crystal	space group	case	theory	remark	result
2H-AlN	-	Cd_Al center	r2SCAN meta-GGA	-	minimum Cd–N interatomic distance in charge state 0 2.13 angstrom; Cd off-site displacement, q = 0 0.05 angstrom; minimum Cd–N interatomic distance in charge state -1 2.17 angstrom; Cd off-site displacement, q = -1 0.03 angstrom
h-BN	P6_3/mmc	Cd_B center	DD-RSH-CAM	this charge state isn't settled	minimum Cd–N interatomic distance in charge state +1 2.15 angstrom; Cd off-site displacement, q = +1 1.31 angstrom; minimum Cd–N interatomic distance in charge state 0 2.08 angstrom; Cd off-site displacement, q = 0 1.21 angstrom; minimum Cd–N interatomic distance in charge state -1 2.05 angstrom; Cd off-site displacement, q = -1 1.16 angstrom
alpha-Si3N4	-	Cd_Si center, substitutional on Wyckoff letter c (multiplicity 6), nitrogen coordination number 4, mean neighbour distance 1.73 Å	HSE06 hybrid DFT	this charge state isn't settled	minimum Cd–N interatomic distance in charge state +2 2.21 angstrom; Cd off-site displacement, q = +2 2.58 angstrom; minimum Cd–N interatomic distance in charge state 0 2.03 angstrom; Cd off-site displacement, q = 0 0.07 angstrom; minimum Cd–N interatomic distance in charge state -1 2.04 angstrom; Cd off-site displacement, q = -1 0.06 angstrom
ordered Ga0.125Al0.875N	Cm	Cd_Ga center, chemically ordered alloy	DD-RSH-CAM	-	minimum Cd–N interatomic distance in charge state +1 2.08 angstrom; Cd off-site displacement, q = +1 0.10 angstrom; minimum Cd–N interatomic distance in charge state 0 2.12 angstrom; Cd off-site displacement, q = 0 0.09 angstrom; minimum Cd–N interatomic distance in charge state -1 2.16 angstrom; Cd off-site displacement, q = -1 0.02 angstrom